LDA gives the 8-formula-unit perovskite BaTiO3 cell containing 2 Nd in place of Ba and 1 vacant Ba site (zero-stress geometry in P4mm, lowest-energy atomic arrangement found, axes chosen so that apc ≤ bpc ≤ cpc) (remark: the same calculation in PBEsol on the r2SCAN+rVV10 structure missed its lab check) a clamped-ion permittivity ε∞,a of 6.56, a clamped-ion permittivity along the b axis of 6.56 and an optical-frequency dielectric constant for E ∥ c of 6.18.

PBEsol gives a perovskite (BaZrO3)_8 cell with N occupying 1 and F occupying 1 of the O positions (most stable configuration found, relaxed to zero stress, Pmm2, apc ≤ bpc ≤ cpc) (remark: the same calculation in PBEsol on the r2SCAN+rVV10 structure missed its lab check; its symmetry isn't settled) a clamped-ion permittivity ε∞,a of 4.94, a clamped-ion permittivity along the b axis of 4.99 and an optical-frequency dielectric constant for E ∥ c of 4.96.

PBEsol on r²SCAN+rVV10 geometries predicts that a CaTiO3–CaHfO3 perovskite superlattice with (110) orientation (1/1 cation-plane stacking, stress-free, P21/c, pseudocubic a ≤ b) (remark: this method missed its lab check) has a clamped-ion permittivity ε∞,a of 5.11, a clamped-ion permittivity along the b axis of 5.05 and an optical-frequency dielectric constant for E ∥ c of 4.80.

PBEsol predicts that perovskite BaTiO3 with 1 Nd for Ba and 1 Al for Ti in 8 formula units (one quasi-random cell, stress-free, space group R3m, pseudocubic axes a ≤ b ≤ c) (remark: the same calculation in PBEsol on the r2SCAN+rVV10 structure missed its lab check) has a clamped-ion permittivity ε∞,a of 6.00, a clamped-ion permittivity along the b axis of 6.00 and an optical-frequency dielectric constant for E ∥ c of 6.00.

LDA predicts that perovskite BaZrO3 with 2 Er for Zr and 1 O vacancy in 8 formula units (lowest arrangement found, stress-free, space group Pmm2, pseudocubic axes a ≤ b ≤ c) (remark: the same calculation in PBEsol on the r2SCAN+rVV10 structure missed its lab check) has a clamped-ion permittivity ε∞,a of 4.78, a clamped-ion permittivity along the b axis of 4.70 and an optical-frequency dielectric constant for E ∥ c of 4.79.

LDA predicts that In-doped rutile TiO2 with 1 In replacing Ti and 1 interstitial H per 16 formula units (minimum-energy configuration among those examined, no residual stress, sp. gr. P1, rutile parent-cell axes (a ≤ b)) (remark: the same calculation in PBEsol on the r2SCAN+rVV10 structure missed its lab check; the rutile cell can't hold a distortion that may lower it) has a clamped-ion permittivity ε∞,a of 6.95, a clamped-ion permittivity along the b axis of 7.01 and an optical-frequency dielectric constant for E ∥ c of 8.20.

PBEsol gives perovskite SrTiO3 with 1 In for Ti and 1 Nb for Ti in 8 formula units (lowest arrangement found, stress-free, space group P1, pseudocubic axes a ≤ b ≤ c) (remark: the same calculation in PBEsol on the r2SCAN+rVV10 structure missed its lab check) a clamped-ion permittivity ε∞,a of 5.68, a clamped-ion permittivity along the b axis of 5.67 and an optical-frequency dielectric constant for E ∥ c of 5.50.

PBEsol on r²SCAN+rVV10 geometries gives anatase-type TiO2 doped with 1 Ti-site V and 1 O-site N per 16 formula units (minimum-energy configuration among those sampled, fully optimized, Pm symmetry, axes as in undistorted anatase, ordered a ≤ b) (remark: this method missed its lab check) a clamped-ion permittivity ε∞,a of 7.02, a clamped-ion permittivity along the b axis of 6.92 and an optical-frequency dielectric constant for E ∥ c of 6.45.

LDA predicts that B/Ta co-substituted rutile TiO2 (1 B and 1 Ta per 16 f.u., each replacing one Ti) (minimum-energy configuration among those examined, no residual stress, sp. gr. P1, rutile parent-cell axes (a ≤ b)) (remark: the same calculation in PBEsol on the r2SCAN+rVV10 structure missed its lab check; the rutile cell can't hold a distortion that may lower it) has a clamped-ion permittivity ε∞,a of 6.79, a clamped-ion permittivity along the b axis of 6.85 and an optical-frequency dielectric constant for E ∥ c of 7.92.

LDA gives SrO:Ba (rock salt, 8 Ba_Sr in 16 f.u.) (P1, one SQS, σij = 0, pseudocubic frame with a ≤ b ≤ c) (remark: the same calculation in PBEsol on the r2SCAN+rVV10 structure missed its lab check) a clamped-ion permittivity ε∞,a of 4.12, a clamped-ion permittivity along the b axis of 4.12 and an optical-frequency dielectric constant for E ∥ c of 4.12.

PBEsol on r²SCAN+rVV10 geometries predicts that a SrTiO3–CaTiO3 perovskite superlattice with (001) orientation (3/1 SL, zero-stress cell, space group 26 (Pmc2₁), pseudocubic frame, a ≤ b) (remark: this method missed its lab check) has a clamped-ion permittivity ε∞,a of 6.12, a clamped-ion permittivity along the b axis of 6.12 and an optical-frequency dielectric constant for E ∥ c of 6.22.

PBEsol on r²SCAN+rVV10 geometries gives a perovskite (BaTiO3)_8 cell with Bi occupying 1 and Li occupying 1 of the Ba positions (zero-stress geometry in P4mm, lowest-energy atomic arrangement found, axes chosen so that apc ≤ bpc ≤ cpc) (remark: this method missed its lab check) a clamped-ion permittivity ε∞,a of 6.11, a clamped-ion permittivity along the b axis of 6.11 and an optical-frequency dielectric constant for E ∥ c of 5.34.